Compound; Symmetry; measured; Method; Calculated band gap [eV]
orthorhombic SnSi3O8; #71; -; MS2; 3.77
cubic HfO2; -; HfO2 (monoclinic, P21/c): band gap = 5.7 eV; PBEsol+SOC; 3.71